DFT results

formula	space group	case	functional	remark	result
GaAl$_3$N$_4$	P$\bar{4}$m2, #115	neutral Al vacancy (site 1 of 2), supercell size: 32 atoms	TM	doubtful: the moment doesn't fit the electron count, so bands are partly filled on this k-mesh	net spin moment of the cell 0.875 μB; largest spin moment on one atom 0.144 μB
Y$_2$ZnSnN$_4$	Pm, #6	-	GGA-PBEsol	-	lattice constant a 4.718 Å; lattice constant b 3.732 Å; lattice constant c 7.051 Å; density 5.590 g/cm³; mean distance to the nearest neighbour 2.132 Å; mean distance from Sn to its 5 nearest neighbours 2.210 Å
MnP-type PdGe	Pnma, #62	-	SG4	-	density of states within about 0.4 eV of the Fermi level 0.290 states/eV per atom
Mg$_2$Pt$_6$B	P4/mmm, #123	-	GGA-PBEsol	-	density of states within about 0.4 eV of the Fermi level 0.522 states/eV per atom
RuNi$_5$Al$_6$(010) surface	Cmmm, #65	thickness t = 18.4 Å	r²SCAN	-	mean distance to the nearest neighbour 2.463 Å; distance between the film's outermost nuclei 16.57 Å; shortest distance between two atoms 2.407 Å
Pd$_9$Sn$_2$Bi	P4/mmm, #123	Sn-site Al, 1-in-4 replacement	SevenNet-l3i5 (machine-learned potential)	-	substitution energy -0.5 eV
Cs$_3$H$_2$F(110) surface	I4/mmm, #139	thickness t = 12.2 Å	HSE	-	ionization potential 3.7 eV
rhombohedral Zn4SSeTe2	No. 160	point defect I_Se (site 2 of 2), 1 in 6	HSE	-	computed widest gap near the Fermi level 1.106 eV; computed gap between filled and empty levels 0.000 eV
ZnWO$_4$(010) surface	P2$_1$/c, #14	thickness t = 4.7 Å	GGA-PBEsol	-	surface energy 0.4 J/m2
Nb5GaSb2	C2/c	Si substituting for Ga, 1 in 4	SG4	-	density of states within about 0.4 eV of the Fermi level 0.583 states/eV per atom
Ir$_5$Al	Cmmm, #65	Ir-site Pt (site 1 of 3), 1-in-30 replacement	GGA-PBEsol	-	density of states within about 0.4 eV of the Fermi level 0.854 states/eV per atom
HfCoSi(100) surface	P4/nmm, #129	thickness t = 9.2 Å	HSE	-	density of states within about 0.2 eV of the Fermi level 0.329 states/eV per atom
calcium titanate-type MgAl$_2$O$_4$	-	Al-site Te, 1-in-12 replacement	HSE	-	lattice constant a 2.834 Å; lattice constant b 9.264 Å; lattice constant c 9.581 Å; mean distance from the doped site to its 6 nearest neighbours 2.264 Å; change in volume per atom 5.836 %
Al2B4PAs5	Cm	neutral Al vacancy (next to 2 As and 2 P), 36-atom cell	DFT-LDA	doubtful	net spin moment of the cell 0.333 μB; largest spin moment on one atom 0.036 μB
InSiTe$_3$	P$\bar{3}$1m, #162	Si-site Sn, 1-in-6 replacement	DFT-LDA	-	computed widest gap near the Fermi level 0.291 eV; computed gap between filled and empty levels 0.291 eV
V$_6$WMo	P4/mmm, #123	neutral vanadium vacancy (site 3 of 3), 32-atom supercell, elemental reference states	HSE	doubtful: it includes the strain energy of another functional's geometry	formation energy 2.9 eV
BaPdGa	P63/mmc	-	DFT-LDA	-	bulk modulus 58 GPa
Cd$_3$SnS$_2$Te$_2$	Pmm2, #25	-	vdW-DF-C09	-	density of states within about 0.4 eV of the Fermi level 0.176 states/eV per atom
Ba$_6$Zn$_2$HgIn$_3$	Immm, #71	-	r²SCAN	-	longitudinal speed of sound in a polycrystal 2.798 km/s; transverse speed of sound in a polycrystal 1.621 km/s; elastic Debye temperature 160.8 K
Mg$_2$Pb$_5$Se$_7$	P$\bar{1}$, #2	neutral interstitial Mg, 28-atom supercell, elemental reference states	r²SCAN+rVV10	-	formation energy 1.1 eV
MgBi$_4$O$_8$	P$\bar{1}$, #2	neutral Bi vacancy (site 1 of 3), 26-atom supercell, elemental reference states	PET-OMat-S (machine-learned potential)	-	formation energy 5.6 eV
GdFe$_2$B$_2$(101) surface	I4/mmm, #139	thickness t = 6.7 Å	rev-vdW-DF2+U+SOC	-	density of states within about 0.2 eV of the Fermi level 0.504 states/eV per atom; largest spin moment on one atom 6.836 μB; largest orbital moment on one atom, in size 0.038 μB
Au$_8$Zn$_2$Sn	C2/m, #12	-	optB88-vdW	doubtful: it includes the strain energy of another functional's geometry	formation energy 0.0 eV/atom
InGa$_6$P$_7$	P1, #1	neutral Ga vacancy (site 2 of 3), 28-atom supercell, elemental reference states	HSE	doubtful: it includes the strain energy of another functional's geometry	formation energy 5.2 eV